Within r2SCAN meta-GGA, SnGe2O6 (space group C2/c) is found to have a m* of holes at 2° from the normal to (001) of 1.9 m_e, a hole effective mass along [010] of 5.3 m_e and an effective mass of holes at 2° to the a-axis of 11 m_e. Within r2SCAN meta-GGA, BaLa2CdO5 (space group I4/mcm) is found to have a hole effective mass mh* in the (001) plane of 1.5 m_e and a hole mass parallel to the c-axis of 2.5 m_e. Within r2SCAN meta-GGA, LuTaO4 (space group P21/c) is found to have a hole effective mass along [010] of 1.2 m_e, a mh at 6° to the (100) plane normal of 4.2 m_e and a hole effective mass at 6 degrees from the crystallographic c direction of 9.6 m_e. CsB9H14 (space group P-1) was studied in r2SCAN meta-GGA, where its effective mass of holes at 9° to the a-axis equals 4.7 m_e and its m*h (11° off [01−1]) equals 20 m_e. Rb2K2P3 (space group Cmcm) was studied in r2SCAN+rVV10, where its hole mass parallel to the c-axis equals 1.1 m_e, its effective hole mass parallel to a equals 3.5 m_e and its hole effective mass along [010] equals 6.8 m_e. FeTa3P6O24 (space group R3) was studied in r2SCAN+U, where its hole effective mass mh* in the (001) plane equals 17 m_e and its hole mass parallel to the c-axis equals 5.7 m_e. Within r2SCAN+rVV10, ThAu2K2Te4 (space group C2/m) is found to have a hole effective mass along [010] of 0.17 m_e, an effective mass of holes at 4° to the a-axis of 1.2 m_e and a m* of holes at 4° from the normal to (001) of 14 m_e. Within r2SCAN+U+rVV10, FeNaBr4 (space group P-42c) is found to have a hole effective mass mh* in the (001) plane of 19 m_e and a hole mass parallel to the c-axis of 21 m_e. Within r2SCAN meta-GGA, OsSr2LiN4 (space group P21/m) is found to have a hole effective mass along [010] of 1.6 m_e, a hole effective mass at 12 degrees from the crystallographic c direction of 6.4 m_e and a mh at 12° to the (100) plane normal of 29 m_e. Within r2SCAN+rVV10, KLi2OsBr8 (space group P-1) is found to have a hole effective mass at 14° from the b axis of 1.4 m_e, a mh at 14° to the (100) plane normal of 8.6 m_e and a m* of holes at 5° from the normal to (001) of 17 m_e. Within r2SCAN meta-GGA, Rb3Pt2O4 (space group Cmcm) is found to have a hole mass parallel to the c-axis of 3.4 m_e, an effective hole mass parallel to a of 9.3 m_e and a hole effective mass along [010] of 18 m_e. Within r2SCAN+U, MnCs2P4O12 (space group P21/c) is found to have a hole effective mass at 3 degrees from the crystallographic c direction of 18 m_e. Cd3SrCl8 (space group R-3m) was studied in r2SCAN+rVV10, where its hole effective mass mh* in the (001) plane equals 4.3 m_e and its hole mass parallel to the c-axis equals 1.5 m_e. Al8Zn3CdS16 (space group R3m) was studied in r2SCAN meta-GGA, where its hole effective mass mh* in the (001) plane equals 0.96 m_e and its hole mass parallel to the c-axis equals 1.5 m_e. Within r2SCAN+rVV10, C10H10BrNS (space group P-1) is found to have a m*h (19° off [110]) of 15 m_e and a m*h (5° off [011]) of 33 m_e. Within r2SCAN meta-GGA, AuAgBaF6 (space group C2) is found to have a hole effective mass along [010] of 0.88 m_e, a m* of holes at 14° from the normal to (001) of 4.6 m_e and an effective mass of holes at 14° to the a-axis of 5.4 m_e. Within r2SCAN+rVV10, (C4H6O4)(CH4N2S)2 (space group P-1) is found to have a [101] hole mass of 1.1 m_e and a hole effective mass mh* at 20° from the b* axis of 40 m_e. Within r2SCAN+rVV10, ordered CdSe0.8S0.2 (space group P3m1) is found to have a hole effective mass mh* in the (001) plane of 0.81 m_e. Within r2SCAN+rVV10, Cs2S5 (space group P212121) is found to have a hole effective mass along [010] of 4.0 m_e, an effective hole mass parallel to a of 9.1 m_e and a hole mass parallel to the c-axis of 11 m_e. Within r2SCAN meta-GGA, K2NHS2O6 (space group C2/c) is found to have a hole effective mass at 2 degrees from the crystallographic c direction of 11 m_e, a mh at 2° to the (100) plane normal of 16 m_e and a hole effective mass along [010] of 46 m_e. CrLaO4F (space group C2/m) was studied in r2SCAN meta-GGA, where its hole effective mass at 7 degrees from the crystallographic c direction equals 3.3 m_e, its mh at 7° to the (100) plane normal equals 9.9 m_e and its hole effective mass along [010] equals 47 m_e. Within r2SCAN meta-GGA, RhMgCa2O6 (space group C2/m) is found to have a m*h (24° off [101]) of 1.9 m_e, a hole effective mass along [010] of 3.5 m_e and a m*h (10° off [10−1]) of 5.8 m_e. Within r2SCAN+U, MgFeAlO4 (space group P4122) is found to have a hole effective mass mh* in the (001) plane of 11 m_e and a hole mass parallel to the c-axis of 3.0 m_e. Cs2VO(P2O7) (space group Pnma) was studied in r2SCAN+U, where its hole mass parallel to the c-axis equals 6.4 m_e and its hole effective mass along [010] equals 11 m_e.